Simulation summary

Compound  Symmetry  System  Functional  Remark  Result
Ta4Ir5  I4/mmm  -  MACE-MPA-0 (machine-learned potential)  -  heat of formation -0.57 eV atom⁻¹
SnZnSiO₅  Amm2, No. 38  neutral antisite Zn on the Sn sublattice, supercell size: 48 atoms  DD-RSH-CAM  doubtful  calculated maximum gap around the Fermi energy 1.893 eV; calculated highest occupied to lowest unoccupied eigenvalue gap 1.893 eV
Ta4N5  I4/m  (100) surface, 6.8 Å film  r2SCAN meta-GGA  -  mean distance to the closest neighbouring atom 2.018 Å; film thickness measured between the outermost atomic centers 6.075 Å; minimum interatomic distance 1.935 Å
CoSc₂Si₂  C2/m, No. 12  -  DFT-LDA  -  mean density of states in a window of roughly ±0.4 eV centred on EF 0.708 states/eV per atom
AuMn₂C  R3̄m, No. 166  -  DFT (PBEsol)  -  mean density of states in a window of roughly ±0.4 eV centred on EF 0.716 states/eV per atom; spin polarisation in the vicinity of the Fermi level -3.18 %; Hill shear modulus 71.97 GPa; Hill Young's modulus EH 191.0 GPa; c11 285.4 GPa; c12 127.6 GPa
Ag₂CaLi₂P₂  R3̄m, No. 166  -  PET-OMat-S (machine-learned potential)  -  cell volume per atom 17.7 A^3/atom
Rh₆BaGe₄  P6̄m2, No. 187  neutral vacancy on the Ge sublattice (10-fold site), supercell size: 33 atoms  DFT (PBEsol)  -  mean density of states in a window of roughly ±0.4 eV centred on EF 0.557 states/eV per atom
FeGe₂  I4/mcm, No. 140  Cr at the Ge position, site fraction 1/16  DFT (PBEsol)  doubtful  cell spin magnetic moment 11.11 μB